With transition-state theory on rev-vdW-DF2//r2SCAN+rVV10, we obtain for the etch step (*N)3SiF + HF(g) → (*N)2SiF2 + *NH (HF breaking the Si-N back bond) on amorphous Si3N4 with F and NH surface densities of 4.3 and 4.3 nm⁻², respectively (attack on the 1.80 Å bond of the Si with pre-reaction bonds to F (1.58 Å) and N (1.73, 1.77, 1.80 Å), in a cell of 1.16 nm²) (remark: r2SCAN+rVV10 missed its lab check on barriers; its edge-sharing tetrahedra may be unusually reactive; one patch of a glass that a learned potential made; one site of one small amorphous model; the surface is metastable, as it has a lower form) a common logarithm of the rate in s⁻¹ per empty site for crossing the barrier from the gas at 1 Torr and 25 °C of -5.7, a common logarithm of the rate in s⁻¹ per empty site for crossing the barrier from the gas at 1 Torr and 250 °C of -2.3, a common logarithm of the rate in s⁻¹ per empty site for crossing the barrier from the gas at 1 Torr and 600 °C of -0.4, a log₁₀ of the surface reaction rate constant k (s⁻¹) from the adsorbed state at 25 °C of -3.5, a log₁₀ of the surface reaction rate constant k (s⁻¹) from the adsorbed state at 250 °C of 3.1 and a log₁₀ of the surface reaction rate constant k (s⁻¹) from the adsorbed state at 600 °C of 6.5.

Calculations on O-precovered Ru(0001) (θ_O = 0.25 ML, hcp hollows, 2×2) with F adsorbed at 15.9 atoms/nm² (lateral cell area of 1.01 nm²) with r2SCAN+rVV10 (remark: a rebuilt layer, which a real surface needn't reach; from a provisional projection) yield a mean ICOHP before surface modification of the Ru–O and Ru–Ru backbonds that stay unbroken (surface Ru that binds 1 of the added F atoms) of -1.67 eV and a mean back-bond ICOHP after the modification step for surface ruthenium bearing 1 added F (intact bonds to oxygen and ruthenium only) of -1.65 eV.

With r2SCAN+rVV10, we obtain for the band of the symmetric Si-F stretch of F bonded to Si (one mode per cell) on amorphous SiO2 with a surface fluorine concentration of 4.1 at./nm² (lateral cell size 1.5 nm²) (remark: one small patch, and a learned potential made the glass) an average length of the stretching bonds of 1.576 Å, a bond-parallel Cartesian force constant k∥ between the two bonded atoms of 31.8 eV/Å² and a fraction of the band's vibrational character from the assigned motion of 72 %.

With r2SCAN-D4/SMD//B3LYP-D4, we obtain for the aqueous cleavage of the Ge-F bond of [GeF4-F]⁻ by acid hydrolysis with H3O⁺ (3 further explicit waters, etchant at 1 mol/L, associative path) (remark: this method missed its lab check; the change with temperature is unreliable) a log10 of the per-bond transition state theory rate in s⁻¹ at 80 °C in 1 M etchant of 3.9 and a log10 of the per-bond transition state theory rate in s⁻¹ at 160 °C in 1 M etchant of 3.7.

Calculations on the SiF2/Mo(110) adsorption system with detailed balance with unit sticking on RPBE//rev-vdW-DF2 (remark: the same calculation in rev-vdW-DF2 missed its lab check on binding energies) yield a log10 of the desorption rate constant in s⁻¹ at 200 °C of -3.1, a log10 of the desorption rate constant in s⁻¹ at 300 °C of 0.3 and a log10 of the desorption rate constant in s⁻¹ at 400 °C of 2.6.

With DD-r2SCAN + one-dimensional multiphonon theory with HSE06 coupling, we obtain for Pd on Si's site in 4H-SiC (space group P63mc) (on the hexagonal site of Si, net spin 1 μB at charge +1 and 2 μB at charge 0) (remark: from an extrapolated curve; other routes probably dominate; such values missed their lab check badly, and real capture can be far faster) a direct multiphonon hole capture cross-section at room temperature, charge state 0 of 2.7e-18 cm².

Calculations on NH3* dissociation to NH2* + H* on the NiSi(111) surface exposing both Ni and Si with harmonic transition-state theory on rev-vdW-DF2 (remark: this method missed its lab check on barriers) yield a base-10 logarithm of the forward reaction rate constant in s⁻¹ at 200 °C of 6.5, a base-10 logarithm of the forward reaction rate constant in s⁻¹ at 300 °C of 7.5, a base-10 logarithm of the forward reaction rate constant in s⁻¹ at 400 °C of 8.3, a log10 of the reverse rate coefficient in s⁻¹ per surface site at 300 °C, for unit coverages of the reacting species of 1.8 and a log10 of the fraction of gas-phase collisions with the surface that lead to reaction at 300 °C of 0.0.

With r2SCAN+rVV10, we obtain for Ta(NMe2)5 adsorbed on bare NiAl(110) (non-dissociative adsorption, θ = 1.08 nm⁻²) a total Bader charge summed over the adsorbate atoms, net of nuclear charge of -0.03 e and a ΔΦ of -0.94 eV.